Crystal, Space group, System, Method, Remark, Result
NiAgCo, P3m1, uniaxially strained by -0.75% along [0001], MACE-MPA-0 (machine-learned potential), -, volume 13.4 Å³ per atom
NbMoS2Se2, R3m, -, r2SCAN+rVV10, doubtful: it includes the strain energy of another functional's geometry, formation energy -0.99 eV per atom